DFT results

formula  symmetry  system  experimental value  theory  remark  result
Y2O3  R-3c  (0001) surface, 5.1 Å film  Y2O3 (Ia-3): electron affinity 1.84 eV  PBE  -  conduction band minimum below the vacuum level 1.33 eV
Ni3TeP3Cl3  R3  sheet, 2 layers  -  LDA  doubtful  vacuum work function 4.27 eV
NbRuO4  P21/c  -  -  rSCAN  -  DOS within ~0.4 eV of EF 0.427 states/eV per atom; spin polarization around the Fermi energy -79.73 %; maximum spin magnetic moment on a single atom 0.855 Bohr magnetons
lanthanum monoantimonide  -  film, in (001) orientation,, ca. 13 Å thick, outermost lanthanum exchanged for lutetium  -  HSE06  -  computed E_gap 0.00 eV